Calculated properties

## WMo₂PtN (space group P4/mmm, no. 123)
DFT (r2SCAN) results
bare Drude plasma energy: 5.70 eV
lowest unscreened intraband plasma energy over electric-field directions: 5.52 eV
lowest-energy plasmon: 12.07 eV
plasmonic figure of merit −ε′/ε″ at 633 nm: 0.14
α_s (opaque sample): 33 %
luminous transmittance of a 10 nm thick film: 19 %

## Ba3CaP2Cl2 (space group Cm)
hybrid DFT (HSE06) results
computed direct band gap: 1.95 eV
bandgap calculated with spin–orbit coupling (SOC): 1.90 eV

## Cs₃Ca₂PaS₆ (space group C2/m, no. 12)
r2SCAN+rVV10 results
principal component of the electric field gradient at the calcium site: 1.06 ×10²¹ V/m²
Ca-site field-gradient asymmetry parameter: 0.21
modulus of the calcium nuclear quadrupole coupling e²Qq/h: 1.05 MHz
highest nuclear quadrupole resonance frequency of calcium: 0.223 MHz
principal component of the electric field gradient at the protactinium site: 10.5 ×10²¹ V/m²
Pa-site field-gradient asymmetry parameter: 0.17

## SrLa₂PtO₆ (space group P2₁/c, no. 14)
DFT (r2SCAN) results
electron DOS mass m_de: 4.2 m₀
effective density of states in the conduction band at 300 K: 2.1e+20 per cm³
spacing of the two lowest CBs: 0.00 eV
hole eff. mass: 3.2 m₀
hole density-of-states effective mass: 4.5 m₀
valence-band effective DOS at 300 K: 2.4e+20 per cm³

## NbNiCu (space group Imm2, no. 44)
DFT (r2SCAN) results
real part of the dielectric constant at a wavelength of 633 nm: 2.4
absorptive part ε_2 of the complex permittivity for 633 nm light: 24

## SrPd(PO₄)₂ (space group C2/c, no. 15)
r2SCAN shifted to the HSE06 gap results
refractive index n (λ → ∞): 2.01
electronic dielectric constant: 4.06
589 nm refractive index: 2.13
Δn(λ → ∞): 0.117
Δn at 589 nm: 0.168
reciprocal dispersive power: 10

## Ba₂Sr₃Ca₄ (space group C2/m, no. 12)
DFT (r2SCAN) results
46 component of the elastic stiffness tensor in Voigt notation: 0.1 GPa

## Fr2KYbCl6 (space group Fm-3m)
r2SCAN+rVV10 results
nearest-neighbour Yb–Cl distance: 2.58 Å
nearest-neighbour K–Cl distance: 2.94 Å
nearest-neighbour Fr–Cl distance: 3.90 Å

## Ba₂InZrO₆ (space group P4/mmm, no. 123)
DFT (r2SCAN) results
ħω_p: 1.88 eV
v_F,rms: 2.06 ×10⁵ m/s
bulk resistivity × electron mean free path: 30.4 ×10⁻¹⁶ Ω m²
ω_p,min: 1.83 eV
Drude plasma energy (maximum over directions): 1.96 eV
figure of merit ρλ along the optimal transport axis: 28.6 ×10⁻¹⁶ Ω m²

## CsTlSnBr₆ (space group P312, no. 149)
r2SCAN+rVV10 results
formation energy per atom: -1.1 eV per atom

## Cu₂ScTe₃ (space group P2₁/m, no. 11)
r2SCAN+rVV10 results
nearest-neighbour Cu–Te distance: 2.58 Å
nearest-neighbour Sc–Te distance: 2.81 Å

## BeIn₂Cl₄ (space group I-42m, no. 121)
hybrid DFT (HSE06) results
computed electronic band gap: 0.6 eV